At the ωB97M-V//r²SCAN+rVV10 level, the reaction Ge-H* + aniline → Ge-NHPh* + H2 on Si0.5Ge0.5(100), with OH on each dimer's Si and H on its Ge, on alternate sides of the row (supercell area of 1.22 nm²) (remark: not checked against measurements; one random arrangement of the alloy) shows a reaction energy (from the separated reactants to the adsorbed products) of -0.37 eV, a reaction energy (from the separated reactants to the separated products) of -0.26 eV and a desorption energy of the gaseous product of 0.12 eV.

According to HSE06 (partly with r²SCAN force constants) + T-matrix and Boltzmann transport, Sr on Si's site in 4H-SiC [P63mc] (4H polytype, quasi-cubic (k) Si site, charge -2, no free-carrier scattering, averaged over directions) (remark: the same calculation in r2SCAN missed its lab check on dopants that give free carriers; the defect's scattering is probably a little low; may not be converged in the phonon mesh; rough, as it's largely extrapolated to long waves; from a small supercell, whose images affect the defect strongly) has a lattice thermal conductivity at 300 K (1e21 defects/cm³) of 45.8 W/(m K).